DFT results

## AlWMo2Nb2 [Cm]
HSE06 hybrid DFT results
average DOS within approximately ±0.4 eV of the Fermi level: 0.584 states/eV per atom
mixing energy relative to Mo4WAl and Nb4WAl in the C2/m structure: -6.376 meV atom⁻¹

## Mo2Nb4Si3Ge [Amm2]
r2SCAN meta-GGA results
average DOS within approximately ±0.4 eV of the Fermi level: 0.582 states/eV per atom
Voigt–Reuss–Hill shear modulus: 123.7 GPa
Young's modulus (Voigt–Reuss–Hill average): 310.4 GPa
mixing energy relative to Nb2MoSi2 and Nb2MoGe2 in the P4/mbm structure: 0.519 meV atom⁻¹
polycrystalline Poisson's ratio ν (Hill average): 0.255
longitudinal wave velocity of the polycrystalline aggregate: 6.991 km/s